interstitial hydrogen in amorphous indium tin zinc oxide (In:Sn:Zn = 1:1:1), site average by HSE06 + transition-state theory with r²SCAN prefactors (remark: a learned potential made the glass; not checked against measurements; leaves out hops that are too fast for the theory, which lowers the mean) → log10(k/s⁻¹) for the lowest-barrier proton transfer between O atoms at 100 °C, q = +1 4.2, log10(k/s⁻¹) for the lowest-barrier proton transfer between O atoms at 250 °C, q = +1 6.8, log10(k/s⁻¹) for the lowest-barrier proton transfer between O atoms at 400 °C, q = +1 8.2
vacant O site in amorphous In–Ga–Zn oxide (In:Ga:Zn = 2:1:3), site average by r²SCAN + transition-state theory (remark: a learned potential made the glass; not checked against measurements; leaves out hops that are too fast for the theory, which lowers the mean) → common logarithm of the vacancy jump frequency in s⁻¹ over the lowest barrier, charge state +2, at 400 °C 8.4